amorphous mixed oxide of indium, gallium and zinc in the atomic proportions 3:1:2, O atom (bonded to 3 In and 1 Zn; 3.50 Å from the defect) at interstitial H (charge -1; as H on metal; nearest metals In at 1.8 Å, Zn at 1.8 Å, In at 2.8 Å, Zn at 2.8 Å and Zn at 3.0 Å) by LAK on r2SCAN geometries (remark: such values missed their lab check; a learned potential made the glass; usually not the lowest form at this charge; includes a lasting rearrangement of the glass) -> oxygen-17 quadrupolar coupling C_Q 1.32 MHz
amorphous In-Ga-Zn oxide (In:Ga:Zn = 5:1:3), O atom (bonded to 1 In and 2 Ga at 1.85 to 2.24 Å), defect-free, quenched sample 3 by r2SCAN with semicore states (remark: such values missed their lab check; a learned potential made the glass) -> oxygen-17 quadrupolar coupling C_Q -4.79 MHz